V₃PdCu₃Zn (P4mm)
functional: DFT (LDA)
enthalpy of formation: 0.0 eV/atom

Hf₄ZrC₄O (R3m)
functional: MACE-MPA-0 (machine-learned potential)
enthalpy of formation: -1.4 eV/atom

Zr₅C₂N₃ (R3̄m)
functional: DFT-PBE
remark: doubtful: it includes the strain energy of another functional's geometry
enthalpy of formation: -1.5 eV/atom

AuAgCo₂In₂ (P6̄m2)
functional: PET-OMat-S (machine-learned potential)
remark: not the ground state
enthalpy of formation: 0.2 eV/atom

As₂FeAlO₆ (Pmm2)
functional: rev-vdW-DF2
enthalpy of formation: -1.5 eV/atom

Li2MgMn3O8 (R-3m)
functional: DFT-PBE
enthalpy of formation: -2.0 eV/atom

TiGeSi (Fdd2)
functional: PET-MAD-S 1.6 (machine-learned potential)
enthalpy of formation: -0.4 eV/atom

Ca₂CuNiO₆ (P4/mmm)
functional: DFT-PBEsol
enthalpy of formation: -1.5 eV/atom